Calculated properties

1. Al3Ga2InN6 [P3m1], neutral In_i center, simulation box of 36 atoms: PBE+D3(BJ) (remark: doubtful: the moment doesn't fit the electron count, so bands are partly filled on this k-mesh) total magnetization of the cell 0.605 μB, largest atomic spin magnetic moment 0.072 μB
2. Pt3SiGe [Cmcm]: r2SCAN meta-GGA (remark: doubtful: it includes the strain energy of another functional's geometry) E_f -0.57 eV per atom